1. Fe₄Ir in I4/m, tetragonal, +1.2% isotropic strain within the (100) plane: DFT-r2SCAN density of states N(E) averaged over approximately EF ± 0.2 eV 0.486 states/eV per atom, degree of spin polarisation around EF 6.73 %, maximum spin magnetic moment on a single atom 2.819 Bohr magnetons
2. TiAgZn₂ in Fm3̄m, cubic: v2-sregTM density of states N(E) averaged over approximately EF ± 0.2 eV 0.605 states/eV per atom, average electron speed at the Fermi level 3.451 10⁵ m/s
3. Hf₃Zr₂N₅ in C2/m, monoclinic: LAK density of states N(E) averaged over approximately EF ± 0.2 eV 0.305 states/eV per atom
4. SnTaMoS₆ in P3m1, trigonal, at a pressure of 1.5 GPa: rev-vdW-DF2 density of states N(E) averaged over approximately EF ± 0.2 eV 0.336 states/eV per atom
5. TiPo in P6₃/mmc, hexagonal: DFT-PBEsol density of states N(E) averaged over approximately EF ± 0.2 eV 0.683 states/eV per atom, average electron speed at the Fermi level 2.080 10⁵ m/s
6. TaNb₃Co₂Si₄ in C2, monoclinic: optB86b-vdW density of states N(E) averaged over approximately EF ± 0.2 eV 0.639 states/eV per atom
7. HfPd2In in P4/mmm, +1.5% uniaxial strain along [100]: LDA (VWN) density of states N(E) averaged over approximately EF ± 0.2 eV 0.520 states/eV per atom, average electron speed at the Fermi level 4.073 10⁵ m/s
8. CsZn4Bi3 in P4/mmm: DFT-PBEsol (remark: doubtful) density of states N(E) averaged over approximately EF ± 0.2 eV 0.126 states/eV per atom
9. TiRhCu in Cmcm, orthorhombic: MS-PBEl density of states N(E) averaged over approximately EF ± 0.2 eV 0.408 states/eV per atom
10. MoMnIrGe in F4̄3m, cubic: DFT-HSE06 (remark: doubtful) density of states N(E) averaged over approximately EF ± 0.2 eV 0.295 states/eV per atom, degree of spin polarisation around EF 89.25 %, maximum spin magnetic moment on a single atom 3.740 Bohr magnetons
11. WAs in Pnma, orthorhombic: DFT-PBEsol density of states N(E) averaged over approximately EF ± 0.2 eV 0.449 states/eV per atom, GH 89.03 GPa, Hill-averaged Young's modulus 233.3 GPa, Hill-averaged Poisson ratio 0.310, aggregate compressional wave velocity VP 4.907 km/s, aggregate shear-wave velocity VS 2.575 km/s
12. barium iron tantalate in P4/mmm, tetragonal, keeping the Sr₂FeTaO₆ lattice: mBEEF density of states N(E) averaged over approximately EF ± 0.2 eV 0.151 states/eV per atom, degree of spin polarisation around EF -67.69 %